DFT results

Li8N2Te (I41md) / r²SCAN shifted to the HSE06 gap / onset of direct absorption at 1 per μm 3.56 eV / computed onset above band gap 0.17 eV / onset of direct absorption at 10 per μm 3.75 eV / direct absorption at 589 nm 0.00 per μm / efficiency of an ideal solar cell 0.5 μm thick by direct absorption 1.0 %
C4H16Cl6N2Ti (Pnnm) / r²SCAN+rVV10 shifted to the HSE06 gap / onset of direct absorption at 1 per μm 3.80 eV / computed onset above band gap 0.20 eV / onset of direct absorption at 10 per μm 3.87 eV / direct absorption at 589 nm 0.00 per μm / efficiency of an ideal solar cell 0.5 μm thick by direct absorption 0.4 %
ScPtF<sub>6</sub> (P-1, No. 2) / r²SCAN shifted to the HSE06 gap / onset of direct absorption at 1 per μm 3.30 eV / computed onset above band gap 0.11 eV / onset of direct absorption at 10 per μm 3.37 eV / direct absorption at 589 nm 0.00 per μm / efficiency of an ideal solar cell 0.5 μm thick by direct absorption 1.7 %
Ni(NO<sub>3</sub>)<sub>2</sub>·2H<sub>2</sub>O (P2<sub>1</sub>/c, No. 14) / r²SCAN+U+rVV10 shifted to the HSE06 gap / onset of direct absorption at 1 per μm 5.44 eV / computed onset above band gap 0.46 eV / onset of direct absorption at 10 per μm 5.95 eV / direct absorption at 589 nm 0.00 per μm / efficiency of an ideal solar cell 0.5 μm thick by direct absorption 0.0 %